Simulation summary

compound; case; method; remark; result
Σ25 (430)[001] symmetric tilt grain boundary in fcc Cu; -; r2SCAN; this method missed its lab check; "grain boundary energy 0.701 J/m²; excess volume per unit interface area 0.18 Å"
fcc Cu(111) / Sc-terminated CrB-type ScSi(010) junction; listed from the bottom up, matched at 16:6 surface cells, strained by up to 0.9%, each crystal's close-packed rows turned from the last one's by 5°; r2SCAN; an idealized interface; "areal Bader charge density of the bottom Cu -2.9 e/nm²; Q_Bader/A of the upper ScSi 2.9 e/nm²"
diamond cubic silicon; O at a substitutional site (O_Si), in its lowest form at each charge; HSE06; -; "relaxation volume in charge state 0 -15.8 Å^3; biaxial strain coefficient of the defect formation energy ((001) plane, tensile positive), lowest value over all orientations, charge state 0 9 meV/%; maximum dE_f/dε over defect orientations for biaxial tensile strain in the (001) plane, charge state 0 347 meV/%; strain sensitivity of the defect formation energy under [110] uniaxial tensile stress, signed minimum over orientations (q = 0) 4 meV/%; highest slope of formation energy vs. tensile strain among defect orientations, uniaxial stress along [110], charge 0 171 meV/%"
HfO2 (polar orthorhombic, No. 29) doped with Lu and Nb on 6.25% and 6.25% of the cation sites respectively; stress-free, one quasi-random Hf28Lu2Nb2O64 cell; HSE06; not checked against measurements; "VRH bulk modulus 211 GPa; arithmetic mean of the Voigt and Reuss shear moduli 114 GPa"
baddeleyite-type hafnia; Y at the Hf position (Y_Hf), charge +1, spin 1, about C1 symmetry, nucleus: Hf with 7 O at 2.04 to 2.18 Å, 3.82 Å from the atom with the most spin; PBEsol on HSE06 geometries; a lower, rearranged state exists; net spin within the atom's Voronoi cell -0.015 electrons
F⁻ attack on the germanium model cluster Ge(GeH3)F2-GeH3 with Ge–Ge bond rupture in aqueous solution; 3 further explicit waters, etchant at 1 mol/L, associative path; ωB97M-V/SMD//B3LYP-D4; "this method missed its lab check; B3LYP-D4 and ωB97M-V disagree, so the saddle may be misplaced; ωB97M-V's barriers for Ge and SiGe are far above those from measured etch rates"; "largest free energy barrier at 25 °C measured from the reactants or any preceding minimum 124.6 kJ/mol; base-10 logarithm of the per-bond Eyring rate in s⁻¹ at 25 °C and an etchant concentration of 1 mol L⁻¹ -9.0; log_10 of the per-bond second-order Eyring rate constant (M⁻¹ s⁻¹) at 25 °C in the dilute limit -9.0"
glassy Ga2O3; Ga atom (bonded to 5 O at 1.88 to 1.97 Å), defect-free, quenched sample 2; LAK on r²SCAN geometries; "such values missed their lab check; a learned potential made the glass"; NQCC C_Q for Ga-71 20.9 MHz
CH3* dissociation to CH2* and H* on NiSi(010) with mixed Ni/Si termination (indexed with b < a < c); -; r²SCAN+rVV10//rev-vdW-DF2; not checked against measurements; energy of reaction with all species adsorbed separately -0.12 eV
gaseous Zn(allyl); name: (allyl)zinc; binary-encounter-Bethe (BEB) theory on Hartree-Fock orbitals with an ωB97M-V threshold; not checked against measurements; "total ionization cross section at an incident electron energy of 50 eV 10.5 Å²; total ionization cross section at an incident electron energy of 70 eV 11.0 Å²; total ionization cross section at an incident electron energy of 100 eV 10.6 Å²; total ionization cross section at an incident electron energy of 200 eV 8.49 Å²; total ionization cross section at an incident electron energy of 500 eV 5.20 Å²; total ionization cross section at an incident electron energy of 1000 eV 3.25 Å²"
surface step SiI(ads) → I(ads) + Si(ads) on CoSi2(111) with Si termination; -; RPBE//rev-vdW-DF2; not checked against measurements; energy of reaction with all species adsorbed separately 0.13 eV
reaction Al(N(CH3)2)2Cl* → Al(N(CH3)2)Cl* + N(CH3)2* on Al-terminated θ-CuAl2(001); -; optB88-vdW//rev-vdW-DF2; the same calculation in rev-vdW-DF2 missed its lab check; "intrinsic activation energy of the surface step, from the adsorbed reactant 0.52 eV; energy of the activated complex relative to the reactant in the gas phase -2.38 eV"
gas-phase dissociative electron attachment e⁻ + MoCpH(CO)3 → MoH(CO)3 + Cp⁻; -; ωB97M-V//ωB97X-D3(BJ); not checked against measurements; thermochemical threshold E_th(0 K) 3.25 eV